Relaxed structures from a DFT study of RuCp2 adsorbed on bare GaSb(110)

They can include metastable forms and reference structures, such as a clean host or a free molecule. Learned potentials proposed many of the starting structures, and made any amorphous part.

A slab (C10Ga30H10RuSb30), relaxed in r2SCAN+rVV10 with the first 24 atoms held:
81
Lattice="12.9496 0 0 0 12.209 0 0 0 30" pbc="T T F"
Sb 2.157 4.775 5.002
Sb 6.475 4.777 5
Sb 10.793 4.775 5.002
Sb 2.159 10.876 5
Sb 6.475 10.875 5.001
Sb 10.791 10.876 5
Ga 0 3.484 5.759
Ga 4.317 3.487 5.758
Ga 8.633 3.487 5.758
Ga 0 9.585 5.756
Ga 4.316 9.586 5.758
Ga 8.633 9.586 5.758
Sb 0 1.48 7.437
Sb 4.318 1.482 7.436
Sb 8.632 1.482 7.436
Ga 2.156 6.043 7.356
Ga 6.475 6.041 7.355
Ga 10.794 6.043 7.356
Sb 0 7.59 7.443
Sb 4.316 7.584 7.438
Sb 8.634 7.584 7.438
Ga 2.16 12.147 7.351
Ga 6.475 12.145 7.352
Ga 10.789 12.147 7.351
Ga 0.005 3.027 9.592
Ga 4.316 3.038 9.581
Ga 8.63 3.028 9.591
Sb 2.158 4.577 9.588
Sb 6.476 4.575 9.585
Sb 10.793 4.565 9.583
Ga 4.316 9.141 9.586
Ga 8.636 9.148 9.581
Ga 0.001 9.152 9.587
Sb 2.163 10.691 9.591
Sb 6.474 10.687 9.589
Sb 10.792 10.694 9.59
Sb 4.319 1.509 11.735
Sb 0.003 7.57 11.716
Sb 4.317 7.577 11.727
Sb 8.634 7.574 11.713
Sb 0.009 1.484 11.755
Sb 8.627 1.486 11.755
Ga 2.161 6.027 11.829
Ga 6.476 6.034 11.819
Ga 10.792 6.039 11.803
Ga 2.175 12.153 11.829
Ga 6.463 12.153 11.824
Ga 10.792 12.159 11.826
Ga 0.011 3.5 13.425
Ga 8.631 3.506 13.421
Ga 4.315 9.571 13.412
Ga 8.645 9.566 13.39
Ga 12.932 9.563 13.392
Ga 4.323 3.394 13.578
Sb 2.162 4.792 14.185
Sb 6.48 4.803 14.174
Sb 10.796 4.788 14.165
Sb 2.137 10.837 14.167
Sb 6.491 10.842 14.164
Sb 10.79 10.862 14.168
H 4.274 0.774 14.77
C 4.292 1.496 15.572
H 6.488 1.806 15.92
H 2.118 1.75 16.065
C 5.472 2.001 16.225
C 3.147 1.97 16.303
H 4.319 10.155 16.869
C 5.049 2.821 17.314
C 3.62 2.801 17.361
Ru 4.375 0.768 17.624
C 4.376 10.797 17.735
H 5.696 3.367 17.982
H 6.578 11.096 17.991
H 3.006 3.332 18.072
H 2.225 11.108 18.268
C 5.573 11.297 18.329
C 3.265 11.303 18.476
C 5.204 12.115 19.44
C 3.777 12.12 19.53
H 5.882 0.428 20.097
H 3.191 0.441 20.266

A slab (C10Ga30H10RuSb30), relaxed in r2SCAN+rVV10 with the first 24 atoms held:
81
Lattice="12.9496 0 0 0 12.209 0 0 0 30" pbc="T T F"
Sb 2.157 4.775 5.002
Sb 6.475 4.777 5
Sb 10.793 4.775 5.002
Sb 2.159 10.876 5
Sb 6.475 10.875 5.001
Sb 10.791 10.876 5
Ga 0 3.484 5.759
Ga 4.317 3.487 5.758
Ga 8.633 3.487 5.758
Ga 0 9.585 5.756
Ga 4.316 9.586 5.758
Ga 8.633 9.586 5.758
Sb 0 1.48 7.437
Sb 4.318 1.482 7.436
Sb 8.632 1.482 7.436
Ga 2.156 6.043 7.356
Ga 6.475 6.041 7.355
Ga 10.794 6.043 7.356
Sb 0 7.59 7.443
Sb 4.316 7.584 7.438
Sb 8.634 7.584 7.438
Ga 2.16 12.147 7.351
Ga 6.475 12.145 7.352
Ga 10.789 12.147 7.351
Ga 4.311 3.027 9.591
Ga 8.637 3.027 9.593
Ga 12.948 3.035 9.584
Sb 2.158 4.574 9.585
Sb 6.473 4.565 9.583
Sb 10.791 4.576 9.587
Ga 0 9.146 9.591
Ga 4.317 9.148 9.582
Ga 8.632 9.147 9.582
Sb 2.157 10.69 9.591
Sb 6.475 10.692 9.59
Sb 10.791 10.69 9.59
Sb 12.947 1.508 11.741
Sb 0.001 7.573 11.726
Sb 4.313 7.577 11.717
Sb 8.632 7.567 11.71
Sb 4.309 1.485 11.754
Sb 8.641 1.486 11.758
Ga 2.16 6.03 11.82
Ga 6.471 6.039 11.803
Ga 10.792 6.028 11.826
Ga 10.804 12.149 11.83
Ga 2.143 12.155 11.827
Ga 6.475 12.158 11.825
Ga 4.311 3.502 13.422
Ga 8.64 3.504 13.426
Ga 4.323 9.569 13.397
Ga 8.609 9.556 13.387
Ga 12.948 9.566 13.412
Ga 12.946 3.396 13.582
Sb 2.16 4.798 14.176
Sb 6.474 4.788 14.166
Sb 10.79 4.8 14.184
Sb 2.167 10.847 14.17
Sb 10.766 10.824 14.163
Sb 6.472 10.862 14.169
H 12.887 0.774 14.808
C 12.81 1.503 15.6
H 10.598 1.633 15.952
H 2.01 1.95 16.079
C 11.596 1.916 16.25
C 0.966 2.087 16.316
H 0.08 10.193 16.939
C 11.952 2.786 17.323
C 0.427 2.891 17.365
Ru 12.804 0.804 17.662
C 0.008 10.841 17.8
H 11.262 3.286 17.985
H 0.998 3.482 18.064
H 10.749 10.992 18.129
H 2.149 11.305 18.254
C 11.749 11.266 18.429
C 1.105 11.433 18.495
C 12.099 12.124 19.516
C 0.575 0.018 19.557
H 11.409 0.399 20.19
H 1.148 0.593 20.268

A slab (C10Ga30H10RuSb30), relaxed in r2SCAN+rVV10 with the first 24 atoms held:
81
Lattice="12.9496 0 0 0 12.209 0 0 0 30" pbc="T T F"
Sb 2.157 4.775 5.002
Sb 6.475 4.777 5
Sb 10.793 4.775 5.002
Sb 2.159 10.876 5
Sb 6.475 10.875 5.001
Sb 10.791 10.876 5
Ga 0 3.484 5.759
Ga 4.317 3.487 5.758
Ga 8.633 3.487 5.758
Ga 0 9.585 5.756
Ga 4.316 9.586 5.758
Ga 8.633 9.586 5.758
Sb 0 1.48 7.437
Sb 4.318 1.482 7.436
Sb 8.632 1.482 7.436
Ga 2.156 6.043 7.356
Ga 6.475 6.041 7.355
Ga 10.794 6.043 7.356
Sb 0 7.59 7.443
Sb 4.316 7.584 7.438
Sb 8.634 7.584 7.438
Ga 2.16 12.147 7.351
Ga 6.475 12.145 7.352
Ga 10.789 12.147 7.351
Ga 0.005 3.026 9.591
Ga 4.317 3.037 9.583
Ga 8.63 3.028 9.592
Sb 2.158 4.575 9.587
Sb 6.476 4.576 9.586
Sb 10.793 4.566 9.583
Ga 4.316 9.141 9.586
Ga 8.636 9.148 9.581
Ga 0.001 9.152 9.588
Sb 2.163 10.691 9.591
Sb 6.474 10.687 9.59
Sb 10.791 10.694 9.59
Sb 4.322 1.51 11.74
Sb 0.005 7.576 11.72
Sb 4.315 7.574 11.726
Sb 8.635 7.57 11.71
Sb 0.008 1.484 11.753
Sb 8.626 1.487 11.757
Ga 2.158 6.027 11.826
Ga 6.475 6.032 11.822
Ga 10.796 6.039 11.804
Ga 2.176 12.157 11.827
Ga 6.463 12.151 11.826
Ga 10.791 12.159 11.825
Ga 0.008 3.498 13.424
Ga 8.628 3.506 13.424
Ga 4.315 9.568 13.41
Ga 8.651 9.56 13.387
Ga 12.939 9.57 13.398
Ga 4.327 3.397 13.582
Sb 2.16 4.79 14.182
Sb 6.481 4.807 14.18
Sb 10.796 4.787 14.166
Sb 2.146 10.848 14.169
Sb 6.494 10.831 14.16
Sb 10.79 10.863 14.169
H 4.29 0.81 14.809
C 4.417 1.528 15.606
H 6.645 1.632 15.846
C 5.667 1.918 16.201
H 2.301 1.982 16.205
C 3.357 2.104 16.391
H 4.297 10.187 16.887
C 5.376 2.769 17.308
C 3.955 2.883 17.425
Ru 4.529 0.787 17.652
C 4.396 10.821 17.756
H 6.103 3.25 17.943
H 6.614 10.984 18.005
H 3.427 3.464 18.165
C 5.624 11.244 18.347
H 2.27 11.259 18.298
C 3.321 11.391 18.502
C 5.309 12.079 19.462
C 3.885 12.169 19.558
H 6.02 0.347 20.119
H 3.335 0.518 20.3

A slab (C10Ga30H10RuSb30), relaxed in r2SCAN+rVV10 with the first 24 atoms held:
81
Lattice="12.9496 0 0 0 12.209 0 0 0 30" pbc="T T F"
Sb 2.157 4.775 5.002
Sb 6.475 4.777 5
Sb 10.793 4.775 5.002
Sb 2.159 10.876 5
Sb 6.475 10.875 5.001
Sb 10.791 10.876 5
Ga 0 3.484 5.759
Ga 4.317 3.487 5.758
Ga 8.633 3.487 5.758
Ga 0 9.585 5.756
Ga 4.316 9.586 5.758
Ga 8.633 9.586 5.758
Sb 0 1.48 7.437
Sb 4.318 1.482 7.436
Sb 8.632 1.482 7.436
Ga 2.156 6.043 7.356
Ga 6.475 6.041 7.355
Ga 10.794 6.043 7.356
Sb 0 7.59 7.443
Sb 4.316 7.584 7.438
Sb 8.634 7.584 7.438
Ga 2.16 12.147 7.351
Ga 6.475 12.145 7.352
Ga 10.789 12.147 7.351
Ga 0.009 3.022 9.595
Ga 4.321 3.016 9.606
Ga 8.634 3.023 9.592
Sb 2.165 4.566 9.581
Sb 6.477 4.565 9.58
Sb 10.796 4.561 9.581
Ga 4.322 9.145 9.581
Ga 0.002 9.159 9.581
Ga 8.641 9.157 9.576
Sb 2.167 10.693 9.59
Sb 6.476 10.693 9.59
Sb 10.795 10.702 9.59
Sb 0.006 7.571 11.699
Sb 4.327 7.558 11.704
Sb 8.648 7.575 11.699
Sb 0.02 1.485 11.763
Sb 4.323 1.511 11.791
Sb 8.633 1.486 11.759
Ga 2.16 6.029 11.805
Ga 6.496 6.033 11.802
Ga 10.801 6.036 11.798
Ga 2.183 12.148 11.832
Ga 6.468 12.153 11.83
Ga 10.801 12.162 11.83
Ga 0.019 3.506 13.429
Ga 8.638 3.505 13.424
Ga 4.333 9.539 13.393
Ga 8.667 9.556 13.386
Ga 12.939 9.551 13.385
Ga 4.33 3.44 13.603
Sb 2.161 10.799 14.148
Sb 6.5 10.812 14.15
Sb 2.157 4.83 14.173
Sb 6.504 4.832 14.167
Sb 10.802 4.793 14.164
Sb 10.805 10.858 14.169
H 5.465 1.267 15.154
H 2.752 1.322 15.288
C 4.871 1.864 15.832
C 3.43 1.872 15.924
C 5.379 2.692 16.887
C 3.068 2.718 17.017
H 6.42 2.893 17.085
H 2.061 2.946 17.331
H 5.567 10.682 17.354
H 2.874 10.699 17.496
C 4.266 3.228 17.602
Ru 4.254 1.05 17.756
C 4.973 11.222 18.075
C 3.546 11.232 18.15
H 4.322 3.904 18.441
C 5.477 12.066 19.11
C 3.168 12.083 19.233
H 6.517 0.058 19.316
H 2.158 0.089 19.546
C 4.361 0.392 19.825
H 4.409 1.065 20.667

A slab (C10Ga30H10RuSb30), relaxed in r2SCAN+rVV10 with the first 24 atoms held:
81
Lattice="12.9496 0 0 0 12.209 0 0 0 30" pbc="T T F"
Sb 2.157 4.775 5.002
Sb 6.475 4.777 5
Sb 10.793 4.775 5.002
Sb 2.159 10.876 5
Sb 6.475 10.875 5.001
Sb 10.791 10.876 5
Ga 0 3.484 5.759
Ga 4.317 3.487 5.758
Ga 8.633 3.487 5.758
Ga 0 9.585 5.756
Ga 4.316 9.586 5.758
Ga 8.633 9.586 5.758
Sb 0 1.48 7.437
Sb 4.318 1.482 7.436
Sb 8.632 1.482 7.436
Ga 2.156 6.043 7.356
Ga 6.475 6.041 7.355
Ga 10.794 6.043 7.356
Sb 0 7.59 7.443
Sb 4.316 7.584 7.438
Sb 8.634 7.584 7.438
Ga 2.16 12.147 7.351
Ga 6.475 12.145 7.352
Ga 10.789 12.147 7.351
Ga 4.323 3.027 9.591
Ga 8.636 3.037 9.583
Ga 12.948 3.027 9.593
Sb 2.161 4.565 9.583
Sb 6.476 4.575 9.586
Sb 10.794 4.576 9.586
Ga 4.318 9.147 9.583
Ga 8.634 9.141 9.586
Ga 0.003 9.152 9.586
Sb 2.162 10.694 9.59
Sb 6.479 10.689 9.591
Sb 10.79 10.689 9.59
Sb 8.64 1.509 11.739
Sb 0.005 7.569 11.711
Sb 4.324 7.576 11.719
Sb 8.634 7.575 11.726
Sb 4.327 1.485 11.753
Sb 12.945 1.486 11.757
Ga 2.165 6.039 11.803
Ga 6.477 6.028 11.824
Ga 10.794 6.032 11.822
Ga 2.162 12.159 11.825
Ga 6.495 12.156 11.827
Ga 10.782 12.151 11.828
Ga 4.327 3.5 13.423
Ga 12.947 3.505 13.424
Ga 0.025 9.559 13.388
Ga 4.312 9.57 13.397
Ga 8.638 9.568 13.411
Ga 8.644 3.397 13.579
Sb 2.164 4.788 14.166
Sb 6.478 4.793 14.18
Sb 10.798 4.805 14.18
Sb 6.469 10.848 14.169
Sb 10.818 10.829 14.162
Sb 2.163 10.863 14.169
H 8.669 0.791 14.798
C 8.761 1.515 15.594
H 10.981 1.65 15.896
H 6.623 1.947 16.127
C 9.989 1.927 16.22
C 7.672 2.085 16.342
H 8.643 10.186 16.9
C 9.655 2.784 17.31
C 8.231 2.881 17.386
Ru 8.822 0.794 17.648
C 8.71 10.828 17.765
H 10.358 3.28 17.962
H 7.673 3.462 18.104
H 10.918 11.016 18.077
H 6.565 11.247 18.243
C 9.916 11.269 18.389
C 7.608 11.392 18.476
C 9.56 12.109 19.487
C 8.133 12.185 19.542
H 10.247 0.39 20.16
H 7.556 0.533 20.263
